Computed values

- BiInSe3 (R3m, #160): r²SCAN+rVV10 ab-plane hole mass 0.73 m₀, hole mass parallel to the c-axis 0.40 m₀
- Mg7In12Sn (R-3, #148): r2SCAN minimum magnesium–indium bond distance d_min 2.97 Å, minimum magnesium–tin bond distance d_min 3.06 Å
- TiPd5Pt6 (Immm, #71): r2SCAN mean imaginary dielectric constant ε₂ due to interband transitions at wavelengths of 800 to 2500 nm 73
- ordered TiTa0.5Nb0.5 (Cmcm, #63): r2SCAN imaginary part of the interband dielectric function at 3 eV 16, imaginary part of the interband dielectric function at 5 eV 13
- CaLaZn2Si2 (P-3m1, #164): r2SCAN electric field gradient V_zz at Ca -0.40 ×10²¹ V/m², Ca quadrupolar asymmetry parameter η_Q 0.00, Ca quadrupolar coupling magnitude 0.391 MHz, highest Ca NQR frequency 0.084 MHz, electric field gradient V_zz at La 1.97 ×10²¹ V/m², La quadrupolar asymmetry parameter η_Q 0.00
- Y3PtGa5 (P-62m, #189): r2SCAN elastic stiffness constant C11 165 GPa, elastic stiffness constant C12 50.8 GPa, elastic stiffness constant C13 63.6 GPa, elastic stiffness constant C33 180 GPa, elastic stiffness constant C44 85.9 GPa
- Sr2NiTeO6 (P2_1/c, #14): r²SCAN+U minimum tellurium–oxygen bond distance d_min 1.92 Å, minimum nickel–oxygen bond distance d_min 2.08 Å, minimum strontium–oxygen bond distance d_min 2.53 Å
- Sc2Ir3Al9 (Cmcm, #63): r2SCAN product of resistivity and electron mean free path along the least favourable axis 37.6 ×10⁻¹⁶ Ω m²
- Nb3FeRu2 (Cmmm, #65), 99Ru Mössbauer resonance: r2SCAN mean IS (vs. metallic Ru) 0.09 mm/s
- BaNi2P2 (I4/mmm): r2SCAN imaginary part of the interband dielectric function at 3 eV 5.4, imaginary part of the interband dielectric function at 5 eV 7.5
- Ni2UO2(PO4)2 (C2/m): HSE06 theoretical E_gap 3.34 eV
- Yb2IrGe2 (C2/m): r2SCAN ratio of absorption cross-section to particle volume for a small sphere suspended in water at wavelengths of 400 to 700 nm 17 μm²/μm³, ratio of absorption cross-section to particle volume for a small sphere suspended in water at wavelengths of 700 to 1350 nm 6.4 μm²/μm³
- Ti2Pd9Zn (P4/mmm, #123): r2SCAN product of resistivity and electron mean free path along the least favourable axis 25.3 ×10⁻¹⁶ Ω m²
- C13H18ClNO (P-1): r²SCAN+rVV10 theoretical E_gap 3.62 eV
- Mg2CrNb2O8 (C2/c, #15): r²SCAN+U shifted to the HSE06 gap static refractive index n(0) 2.27, optical dielectric constant 5.17, RI at 589 nm 2.93, zero-frequency electronic birefringence Δn(0) 0.093, optical anisotropy Δn (589 nm) 1.168, absorption threshold for vertical transitions at α = 1 μm⁻¹ 1.81 eV
- CoNi9Al2 (P-1, #2): r2SCAN volume 10.9 Å³ per atom